## α-cristobalite SiO₂ (101) with silanol number α_OH = 4.9 nm⁻² (single silanols), C atom (in C2H5F4W; bonded to 3 H and C) of the adsorbed product of the step O-WF5* + BEt3 → O-WEtF4* + BEt2F (earlier: WF6 binds at O-H and loses F as HF), surface coverage 0.61 nm⁻²
PBEsol ΔSCF on r2SCAN+rVV10 geometries results
remark: not checked against measurements; the product may have lower forms
core-level C 1s binding-energy shift (relative to C bonded to 3 H and C in gaseous BEt3): -0.20 eV